First-principles data

Within r2SCAN, PdCuAl4 (space group P4/mmm) is found to have a total solar absorptance of a smooth, flat surface of 25 %, a LSPR quality factor −ε′/ε″ (λ = 633 nm) of 2.25, a reflectance at 633 nm of 79 % and a daylight transmittance at a film thickness of 10 nm of 56 %. Ba2Sb (space group I4/mmm) was studied in r²SCAN+rVV10, where its total solar absorptance of a smooth, flat surface equals 68 %, its LSPR quality factor −ε′/ε″ (λ = 1550 nm) equals 0.00, its reflectance at 1550 nm equals 38 %, its daylight transmittance at a film thickness of 10 nm equals 40 %, its polarization-dependent reflectance difference (1550 nm) equals 4 points and its second-highest principal plasma energy divided by the highest equals 1.